Calculated properties

When the AlCrSbO6(110) surface (space group P4_2nm, no. 102) (terminated by 3 O over Al2Cr2Sb2O6, from the bulk band edges) is calculated with r²SCAN+U, the ionization energy is 7.24 eV.

When the SrLaMgTaO6(010) surface (space group Pc, no. 7) (terminated by O over O and La, from the bulk band edges) is calculated with HSE06, the ionization energy is 7.45 eV.

When the Ca4Sb2S(110) surface (space group I-42d, no. 122) (terminated by Ca (out of CaSb) over Ca, Sb (out of CaSb) and S, from the bulk band edges) is calculated with r²SCAN+rVV10, the ionization energy is 2.54 eV.

We ran HSE06 on the CaY2S4(001) surface (space group Pnma, no. 62) (terminated by S over Y, from the bulk band edges) and found that its ionization energy is 6.31 eV.

When the (001) surface of BaSrCu2O4 (space group Amm2) (ending in O over Ba, from the bulk band edges) is calculated with r2SCAN, the ionization energy is 2.29 eV.

We ran r²SCAN+rVV10 on the (0001) surface plane of Ba3P2S8 (barium tetrathiophosphate) (space group P-3m1, no. 164) (terminated by Ba over 3 S, from the bulk band edges) and found that its ionization energy is 4.31 eV.

We ran HSE06 on the (100) surface plane of Li2CoSiO4 (lithium cobalt orthosilicate) (space group Pna2_1, no. 33) (terminated by LiCoO2 over SiO, from the bulk band edges) and found that its ionization energy is 6.20 eV.

When the SbSiTe3(10-14) surface (space group R-3, no. 148) (terminated by Te over Te, Sb and Si, from the bulk band edges) is calculated with HSE06, the ionization energy is 4.96 eV.

We ran r2SCAN on the Cu2In2Se3S(20-1) surface (space group C2, no. 5) (terminated by Cu over S, from the bulk band edges) and found that its ionization energy is 5.20 eV.

We ran HSE06 on the Rb2Pd3Se4(001) surface (space group Fddd, no. 70) (terminated by Rb over 2 Se, from the bulk band edges) and found that its ionization energy is 4.05 eV.

When the huntite-type yttrium gallium borate(01-12) surface (terminated by O over YBO (out of YGaB2O2) and O, from the bulk band edges) is calculated with HSE06, the ionization energy is 8.29 eV.

When the (001) surface plane of kusachiite (copper bismuthate) (terminated by CuO4 over 4 Bi, from the bulk band edges) is calculated with r2SCAN, the ionization energy is 4.86 eV.

We ran HSE06 on the monoclinic silver rhodanide(010) surface (terminated by S over C, from the bulk band edges) and found that its ionization energy is 6.61 eV.

We ran HSE06 on the SrCu2SiS4(100) surface (space group I-42m, no. 121) (terminated by 2 S over SrCu2Si, from the bulk band edges) and found that its ionization energy is 5.59 eV.

We ran HSE06 on the LaCuZnP2(11-20) surface (space group P3m1, no. 156) (terminated by LaCuZnP2 over LaCuZnP2, from the bulk band edges) and found that its ionization energy is 3.85 eV.

We ran HSE06 on the Ag2Al2Te3S(001) surface (space group C2, no. 5) (terminated by Ag over Te, from the bulk band edges) and found that its ionization energy is 5.69 eV.